Task: estimate the GFN1-xTB (tight binding) result for ordered Ge₀.₁Si₀.₉ (R3m).
Answer: hole effective mass (harmonic mean over directions) 0.288 m_0

Q: What does DFT-PBEsol give for ordered Na₀.₄K₀.₆Br (C2/m)?
A: The hole effective mass (harmonic mean over directions) is 1.194 m_0, the isotropic shear modulus μ (Hill approximation) is 9.13 GPa, the Hill-averaged Young's modulus is 23.24 GPa, the Voigt-Reuss-Hill Poisson ratio ν_VRH is 0.272 and the longitudinal wave velocity of the polycrystalline aggregate is 3.129 km s⁻¹.

Q: What does hybrid DFT (HSE06) give for ScAsO₄ (scandium arsenate) (Pbcn)?
A: The hole effective mass (harmonic mean over directions) is 4.142 m_0.

Task: estimate the r2SCAN+D3(BJ) result for Hf₂H₄SeS₃ (Cm) (remark: doubtful).
Answer: hole effective mass (harmonic mean over directions) 0.359 m_0

Task: estimate the DFT (r2SCAN) result for Rb₅InC₂O₆F₂ (Pm) (remark: doubtful).
Answer: hole effective mass (harmonic mean over directions) 2.020 m_0

Task: estimate the DFT (r2SCAN) result for Sc₄InAl₂N₇ (R3m).
Answer: hole effective mass (harmonic mean over directions) 0.655 m_0

Q: What does TASK give for Rb₂In₂As₂O (C2/m) (remark: doubtful)?
A: The hole effective mass (harmonic mean over directions) is 0.691 m_0.

Q: What does LAK give for ordered AlP₀.₇₅As₀.₂₅ (Pmm2) (remark: doubtful)?
A: The hole effective mass (harmonic mean over directions) is 0.393 m_0.

Q: What does vdW-DF3-opt1 give for In₃GaAl₂P₄As₂ (Cm)?
A: The hole effective mass (harmonic mean over directions) is 0.148 m_0.

Task: estimate the BEEF-vdW result for Ca2P2O7 (C2/m).
Answer: hole effective mass (harmonic mean over directions) 2.759 m_0, isotropic shear modulus μ (Hill approximation) 43.92 GPa, Hill-averaged Young's modulus 112.5 GPa, Voigt-Reuss-Hill Poisson ratio ν_VRH 0.281 and longitudinal wave velocity of the polycrystalline aggregate 7.143 km s⁻¹

Task: estimate the mBJ result for Zn₂SiGePAs₃ (P1).
Answer: hole effective mass (harmonic mean over directions) 0.274 m_0

Q: What does WC give for RbGaSbH (P3m1)?
A: The hole effective mass (harmonic mean over directions) is 0.101 m_0.

Task: estimate the r2SCAN+D3(BJ) result for CdInGaSe₂Te₂ (C2).
Answer: hole effective mass (harmonic mean over directions) 0.281 m_0 and highest Gamma-point phonon wavenumber of the calculated cell 239.8 cm⁻¹

Task: estimate the AM05 result for Pb₄CdS₃Se₂ (R3m).
Answer: hole effective mass (harmonic mean over directions) 0.220 m_0

Task: estimate the DFT (r2SCAN) result for Al2STeSe (Cc) (remark: doubtful).
Answer: hole effective mass (harmonic mean over directions) 1.395 m_0

Task: estimate the r2SCAN+D3(BJ) result for Ba₃Lu₄O₉ (R32).
Answer: hole effective mass (harmonic mean over directions) 1.048 m_0